With PET-OMAD-S (machine-learned potential), we obtain for NiCu2Zn in P4/mmm (-1.5% strain applied along the [001] axis) a lowest optical phonon at the zone centre (negative if imaginary) of 169.4 cm⁻¹. With PET-OMAD-S (machine-learned potential), we obtain for CdHgZnTe3 in P3m1 a lowest optical phonon at the zone centre (negative if imaginary) of 20.13 cm⁻¹.